DFT results

Within r2SCAN with semicore states, an O atom (bonded to 3 In and 1 Ga at 2.04 to 2.27 Å) in amorphous In-Ga-O with In:Ga = 3:1 (defect-free, melt-quenched sample 5) (remark: such values missed their lab check; a learned potential made the glass; the sign means little, as η is near 1) is found to have a ¹⁷O C_Q of 2.10 MHz.
Within LAK on r2SCAN geometries, an O atom (bonded to 1 In, 1 Ga and 1 Zn; 2.62 Å from the defect) at interstitial H (charge -1; as H on metal; nearest metals Ga at 1.6 Å, Zn at 1.8 Å, Ga at 2.8 Å, Ga at 2.9 Å and Ga at 3.0 Å) in amorphous In-Ga-Zn oxide (In:Ga:Zn = 1:4:1) (remark: such values missed their lab check; a learned potential made the glass; usually not the lowest form at this charge) is found to have a ¹⁷O C_Q of 4.87 MHz.
An O atom (bonded to 3 In; 3.34 Å from the defect) at interstitial H (charge -1; as H on metal; nearest metals Ga at 1.5 Å, In at 2.3 Å, Ga at 3.2 Å, In at 3.3 Å and Ga at 3.3 Å) in amorphous In-Ga-O with In:Ga = 1:1 was studied in DFT-r2SCAN (remark: such values missed their lab check; a learned potential made the glass; usually not the lowest form at this charge), where its ¹⁷O C_Q equals 5.92 MHz and its η (EFG) equals 0.44.
Within r2SCAN with semicore states, an O atom (bonded to 1 In and 2 Ga at 1.91 to 2.14 Å) in amorphous In-Ga oxide (In:Ga = 1:5) (defect-free, quenched sample 8) (remark: such values missed their lab check; a learned potential made the glass) is found to have a ¹⁷O C_Q of 5.97 MHz.
Within LAK on r2SCAN geometries, an O atom (bonded to 1 In, 1 Ga and 1 Zn; 3.30 Å from the defect) at two interstitial H from a split H2 (charge 0; as one H on metal and a hydroxyl; the metals nearest to either H are Zn at 1.9 Å, In at 1.9 Å, Ga at 2.4 Å, In at 2.5 Å and Zn at 3.2 Å) in low-density amorphous InGaZnO4 (4.75 g/cm³) (remark: such values missed their lab check; a learned potential made the glass) is found to have a ¹⁷O C_Q of 4.12 MHz.
An O atom (bonded to 1 In, 1 Ga and 1 Zn at 1.79 to 2.20 Å) in amorphous 5:1:3 indium-gallium-zinc oxide (defect-free, melt-quenched sample 5) was studied in LAK on r2SCAN geometries (remark: such values missed their lab check; a learned potential made the glass), where its ¹⁷O C_Q equals -4.65 MHz.
An O atom (bonded to 2 Ga and 1 Zn; 3.61 Å from the defect) at interstitial H (charge -1; as H on metal; nearest metals Zn at 1.6 Å, Zn at 1.8 Å, Ga at 2.8 Å, Zn at 2.9 Å and Zn at 2.9 Å) in amorphous Ga-Zn-O with Ga:Zn = 1:1 was studied in LAK on r2SCAN geometries (remark: such values missed their lab check; a learned potential made the glass; usually not the lowest form at this charge), where its ¹⁷O C_Q equals 3.77 MHz.
Within HSE06 on r2SCAN geometries, an O atom (bonded to 1 In and 3 Ga; 3.82 Å from the defect) at interstitial H (charge +1; as a hydroxyl; nearest metals Zn at 2.3 Å, Ga at 2.6 Å, In at 2.6 Å, In at 2.7 Å and Ga at 2.9 Å) in amorphous 2:3:1 indium-gallium-zinc oxide (remark: such values missed their lab check; a learned potential made the glass) is found to have a ¹⁷O C_Q of 3.97 MHz.
Within DFT-r2SCAN, an O atom (bonded to 1 In, 1 Ga and 1 Zn; 2.53 Å from the defect) at interstitial H (charge -1; as a hydroxyl; nearest metals Ga at 2.3 Å, Ga at 2.3 Å, Zn at 2.8 Å, Zn at 3.0 Å and In at 3.0 Å) in amorphous 1:2:1 indium-gallium-zinc oxide (remark: such values missed their lab check; a learned potential made the glass; metals trap two of the electrons, and in HSE06 such forms are almost never as stable as charge +1; includes a lasting rearrangement of the glass) is found to have a ¹⁷O C_Q of 5.20 MHz and a η (EFG) of 0.15.
An O atom (bonded to 4 In at 2.07 to 2.28 Å) in amorphous 10:1:1 indium-gallium-zinc oxide (defect-free, melt-quenched sample 7) was studied in r2SCAN with semicore states (remark: such values missed their lab check; a learned potential made the glass), where its ¹⁷O C_Q equals -2.34 MHz.
Within DFT-r2SCAN, an O atom (bonded to 1 In and 2 Zn; 3.55 Å from the defect) at an O vacancy (charge 0; the missing O was bonded to 2 In and 2 Zn; nearest metals In at 1.8 Å, In at 1.9 Å, Zn at 2.0 Å, Zn at 2.6 Å and Ga at 3.7 Å) in amorphous 5:1:6 indium-gallium-zinc oxide (remark: such values missed their lab check; a learned potential made the glass) is found to have a ¹⁷O C_Q of 2.66 MHz and a η (EFG) of 0.70.
Within HSE06 on r2SCAN geometries, an O atom (bonded to 1 In and 2 Zn; 3.43 Å from the defect) at an O vacancy holding one H (charge +1; as H on metal; the missing O was bonded to 2 In and 1 Ga; nearest metals In at 2.0 Å, Ga at 2.0 Å, In at 2.1 Å, Ga at 3.2 Å and Zn at 3.6 Å) in amorphous 2:1:2 indium-gallium-zinc oxide (remark: such values missed their lab check; a learned potential made the glass; includes a lasting rearrangement of the glass) is found to have a ¹⁷O C_Q of -1.64 MHz.
An O atom (bonded to 1 In and 2 Ga; to 1 In, 2 Ga and 1 Zn without the defect; 2.46 Å from the defect) at interstitial H (charge -1; as H on metal; nearest metals In at 1.9 Å, Ga at 1.9 Å, Zn at 2.0 Å, Ga at 3.1 Å and Ga at 3.3 Å) in amorphous 1:3:2 indium-gallium-zinc oxide was studied in DFT-r2SCAN (remark: such values missed their lab check; a learned potential made the glass; usually not the lowest form at this charge), where its ¹⁷O C_Q equals 5.07 MHz and its η (EFG) equals 0.61.
Within HSE06 on r2SCAN geometries, an O atom (bonded to 3 Ga; 2.56 Å from the defect) at an O vacancy (charge +2; the missing O was bonded to 3 Ga; nearest metals Ga at 2.4 Å, Ga at 2.7 Å, Ga at 2.8 Å, Ga at 3.0 Å and Ga at 3.0 Å) in non-crystalline Ga2O3 (remark: such values missed their lab check; a learned potential made the glass) is found to have a ¹⁷O C_Q of 3.58 MHz.
Within HSE06 on r2SCAN geometries, an O atom (bonded to 1 In and 2 Ga; 2.95 Å from the defect) at interstitial H (charge +1; as a hydroxyl; nearest metals In at 2.5 Å, In at 2.6 Å, Ga at 2.6 Å, In at 3.0 Å and In at 3.3 Å) in amorphous In-Ga-O with In:Ga = 2:1 (remark: such values missed their lab check; a learned potential made the glass) is found to have a ¹⁷O C_Q of 6.03 MHz.
An O atom (bonded to 2 In and 1 Ga at 1.79 to 2.30 Å) in amorphous In-Ga oxide (In:Ga = 1:2) (defect-free, quenched sample 5) was studied in LAK on r2SCAN geometries (remark: such values missed their lab check; a learned potential made the glass), where its ¹⁷O C_Q equals 5.48 MHz.